formula, space group, functional, result, experiment
monoclinic TiCu9, C2/m, r2SCAN, average volume of titanium atoms by Bader partitioning 9.6 Å3; average volume of copper atoms by Bader partitioning 12.2 Å3, -
cubic ScHfNiIr, F-43m, r2SCAN, average volume of scandium atoms by Bader partitioning 9.9 Å3; average volume of hafnium atoms by Bader partitioning 13.4 Å3; average volume of nickel atoms by Bader partitioning 16.6 Å3; average volume of iridium atoms by Bader partitioning 26.0 Å3, -
W5Mn, Cmmm, r2SCAN, N(E_F) with SOC 0.56 per eV per atom; atomization energy per atom with SOC 6.76 eV atom⁻¹, -
In2CrPuO8, Cmmm, r2SCAN, effective electron mass in the c direction 2.1 m_e; electron effective mass along [100] 2.4 m_e; m_e*[010] 5.1 m_e, -
hexagonal ScMnP, P-62m, r2SCAN, single-crystal elastic constant C11 221 GPa; single-crystal elastic constant C12 50.2 GPa; single-crystal elastic constant C13 75.8 GPa; single-crystal elastic constant C33 193 GPa; single-crystal elastic constant C44 104 GPa, -
NaMnGe2Cl8, P-1, HSE06, "calculated smallest direct band-gap energy E_g,dir 1.24 eV", -
Ta4MoIr5, P4/mmm, r2SCAN, real part of the dielectric function at 633 nm 12; imaginary part of the dielectric constant at a wavelength of 633 nm 19, -
monoclinic Rb2TlBi, P21/m, r²SCAN+rVV10 shifted to the HSE06 gap, zero-frequency electronic refractive index 3.42; ε_inf 11.7; refractive index at 589 nm 3.13; long-wavelength refractive-index anisotropy 1.284; double refraction for 589 nm light 2.173; photon energy at which the direct absorption coefficient reaches 1 μm⁻¹ 0.63 eV, -
MnTe, F-43m, r2SCAN, antiferromagnetic-to-paramagnetic transition temperature 72 K; magnetic transition temperature (MFA) 185 K; paramagnetic Curie temperature θ_p -523 K; width of the magnon spectrum 28 meV; max. magnon speed 13 km s⁻¹, "Néel temperature = 60 K (zincblende, approximate, thick layer); MnTe (phase not stated): Curie-Weiss temperature = -690 K (hexagonal layer magnetic ion lattice)"
CuMoO4, P-1, r²SCAN+U, average volume of copper atoms by Bader partitioning 9.4 Å3; average volume of molybdenum atoms by Bader partitioning 9.3 Å3; average volume of oxygen atoms by Bader partitioning 13.4 Å3, -
tetragonal Mg3Au4Zn, P4/mmm, r2SCAN, average volume of magnesium atoms by Bader partitioning 5.6 Å3; average volume of gold atoms by Bader partitioning 26.8 Å3; average volume of zinc atoms by Bader partitioning 12.0 Å3, -
orthorhombic Sr3Ga2Si2, Immm, r2SCAN, shear modulus 36.2 GPa; E-modulus 86.5 GPa; negative ratio of transverse to axial strain 0.20; theoretical density 4.04 g cm⁻³; bulk modulus 47.0 GPa; universal anisotropy factor A_U 0.15, -
monoclinic Pb2YSbO6, C2/m, r2SCAN, shear modulus 47.2 GPa; E-modulus 127 GPa; negative ratio of transverse to axial strain 0.35; theoretical density 8.35 g cm⁻³; bulk modulus 139 GPa; universal anisotropy factor A_U 2.0, -
monoclinic Ba5VN5, C2/m, r²SCAN+rVV10, single-crystal elastic constant C46 0.1 GPa, -
Ba2Ir2SnSi, P4mm, r²SCAN+rVV10, Sn 5p PDOS per atom integrated over occupied states 3.2; Sn 5p-band center vs. E_F (occupied states) -3.01 eV; Si 3p PDOS per atom integrated over occupied states 3.1; Si 3p-band center vs. E_F (occupied states) -3.45 eV, -
orthorhombic Ca2BN2Cl, Pnma, r²SCAN shifted to the HSE06 gap, "photon energy at which the direct absorption coefficient reaches 1 μm⁻¹ 5.13 eV; calculated excess of the optical onset over the energy gap 0.57 eV; photon energy at which the direct absorption coefficient reaches 10 μm⁻¹ 5.21 eV; linear absorption coefficient (direct transitions, 589 nm) 0.00 per μm; limiting efficiency of a 0.5-micrometre-thick solar cell based on the direct absorption spectrum 0.0 %", -
triclinic C6H10NNaO9S, P-1, r²SCAN+rVV10, B/G 2.28; P-wave velocity V_P 4.45 km s⁻¹; transverse wave speed c_T 2.34 km s⁻¹; average elastic wave velocity v_m 2.61 km s⁻¹; Debye temperature θ_D 371 K; minimum lattice thermal conductivity 1.2 W/(m·K), -
Eu2Zn2P3, C2/m, r2SCAN, formation enthalpy -1.00 eV atom⁻¹, -
Y2NiCoO6, R-3, r²SCAN+U, B/G 3.38; P-wave velocity V_P 6.43 km s⁻¹; transverse wave speed c_T 2.96 km s⁻¹; average elastic wave velocity v_m 3.33 km s⁻¹; Debye temperature θ_D 452 K; minimum lattice thermal conductivity 1.4 W/(m·K), -
monoclinic Ga2ZrBr4Cl2, C2/m, r²SCAN+rVV10, gallium electric field gradient (V_zz) -2.05 ×10²¹ V/m²; quadrupole asymmetry parameter for gallium 0.98; modulus of the gallium nuclear quadrupole coupling e²Qq/h 8.46 MHz; highest nuclear quadrupole resonance frequency of gallium 4.86 MHz; zirconium electric field gradient (V_zz) -4.86 ×10²¹ V/m²; quadrupole asymmetry parameter for zirconium 0.29, -
TaFe9Al2, P4/mmm, r2SCAN, "ε″ (interband, 3 eV) 16; ε″ (interband, 5 eV) 7.6", -
hexagonal Y5Ge3S, P63/mcm, r2SCAN, V/N 23.5 Å³ per atom, -
hexagonal ScCu2In, P63/mmc, r2SCAN, Fermi-level DOS projected onto Sc 3d orbitals (per eV per Sc atom) 1.17; Fermi-level DOS projected onto Cu 3d orbitals (per eV per Cu atom) 0.13; Fermi-level DOS projected onto In 5s orbitals (per eV per In atom) 0.019; Fermi-level DOS projected onto In 5p orbitals (per eV per In atom) 0.51, -
orthorhombic yttrium ultraphosphate, -, r2SCAN, band-gap shift per unit pressure 54.3 meV/GPa; calculated hydrostatic deformation potential of the gap (dE_g/dlnV) -3.73 eV; calculated hydrostatic deformation potential of the lowest direct gap (dE/d ln V) -3.73 eV; bulk modulus 68.8 GPa, -